First-principles data

r2SCAN+rVV10 gives ordered BaSn₀.₅Si₀.₅As₂ [I4̄2m] an E_form of -0.8 eV atom⁻¹.
r2SCAN+U gives RuCoLaCaO₆ [P2₁] an E_form of -2.4 eV atom⁻¹.